Calculated properties

crystal & symmetry & method & elastic constant (C44) [GPa] & elastic constant (C55) [GPa] & elastic constant (C66) [GPa] & elastic constant (C15) [GPa] & elastic constant (C25) [GPa] & elastic constant (C35) [GPa] \\
\hline
BaAg2SnF8 & #10 & DFT-r2SCAN & 9.5 & 11.4 & 10.7 & -9.6 & -5.9 & -12.6 \\